DFT results

With DFT (r2SCAN), we obtain for La2PdGe2 in C2/m a mean density of states in a window of roughly ±0.2 eV centred on EF of 0.501 states/eV per atom.
With hybrid DFT (HSE06), we obtain for palladium substituting for cobalt (Pd_Co) in CoAlSi in P21/m (substitution level 1/12) an energy of substitution of -0.2 eV.
With hybrid DFT (HSE06), we obtain for PtAuGa2 in P-3m1 a bulk modulus of 116 GPa.
With DFT (r2SCAN), we obtain for Ta2WMo5N8 in P3m1 a unit-cell edge length a of 2.856 Å and a cell length c of 23.05 Å.
With DFT (PBEsol), we obtain for a neutral copper-on-aluminum antisite defect (Cu_Al) in ScCu9Al2 in C2/m (36-atom host supercell) a mean density of states in a window of roughly ±0.4 eV centred on EF of 0.467 states/eV per atom.
With DFT (r2SCAN), we obtain for silicon substituting for nitrogen (Si_N) (site 1 of 3) in Mg3CrN4 in Pmn21 (Si doping level: 12.5%) a unit-cell edge length a of 6.575 Å, a unit-cell edge length b of 5.952 Å, a cell length c of 5.395 Å, a mean shortest interatomic distance from the doping site of 2.239 Å and an atomic volume change ΔΩ/Ω0 of 10.18 %.
Calculations on the (001) surface of NbMn4P2 in P42/mnm (7.2 Å film) with DFT (r2SCAN) yield a WF of 4.4 eV.
Calculations on a (11-20)-oriented surface of chromium dinitride in P-6m2 (slab thickness = 9.4 Å) with MACE-MPA-0+D3(BJ) (machine-learned potential) yield a surface energy γ of 2.8 J m⁻².
Calculations on silver substituting for hafnium (Ag_Hf) in HfCoSi in Pnma (substitution level 1/8) with SevenNet-l3i5 (machine-learned potential) yield an energy of substitution of 2.3 eV.
Calculations on a (010)-oriented surface of Ba2AuCu in Amm2 (slab thickness = 9.1 Å) with DFT (PBEsol) yield a surface energy γ of 0.6 J m⁻².
With DFT (LDA), we obtain for a (110)-oriented surface of Heusler NbNi2Sn (slab thickness = 10.8 Å) a WF of 4.8 eV.
Calculations on a (010)-oriented surface of lithium platinate in C2/m (slab thickness = 4.5 Å) with SevenNet-0+D3(BJ) (machine-learned potential) yield a surface energy γ of 2.3 J m⁻².
Calculations on the (001) surface of Rh2Ni in Pmmn (15.5 Å film) with DFT (r2SCAN) yield a WF of 4.7 eV.
With rVV10, we obtain for a 2D sheet of ordered HfSe1.25Te0.75 in Pm (N = 2 layers) a WF of 5.0 eV.
With DFT (r2SCAN), we obtain for a neutral O vacancy (site 1 of 2) in Na5PuO6 in C2/m (36-atom cell, from the pure elements) an energy of formation of 3.0 eV.
With vdW-DF-C09, we obtain for a (311)-oriented surface of Pd3In in Pm-3m (slab thickness = 4.8 Å) a WF of 4.6 eV.